Simulation summary

| Compound | System | Method | Mayer bond order (MBO) of the additional C–Al bond linking the reactants | sum of Hirshfeld charges on the atoms of the first reactant [e] |
|---|---|---|---|---|
| the reactant complex of the gas-phase ligand exchange Hf(CH3O)2(CH3)2 + Al(CH3)3 → Hf(CH3O)(CH3)3 + Al(CH3O)(CH3)2 | singlet | ωB97X-D3(BJ) | 0.76 | -0.02 |